Simulation summary

When a surface Mo atom (bonded to 10 Mo, and to Ta of the adsorbate; 0.1 Å above the adsorbate-free surface's top heavy atom) beside reacted Ta(NMe2)5 (split into C8H24N4Ta (on Mo) and C2H6N (on Mo)) on bare (110)-oriented molybdenum surface (surface concentration Γ = 0.89 nm⁻²) is calculated with RPBE ΔSCF on r2SCAN+rVV10 geometries (remark: its lab check passed, but had no case like this; other products may be lower), the EB(Mo 3d5/2) (EF = 0, calibrated to one experimental line) is 227.61 eV and the Mo 3d5/2 binding energy shift relative to the substrate peak is -0.29 eV.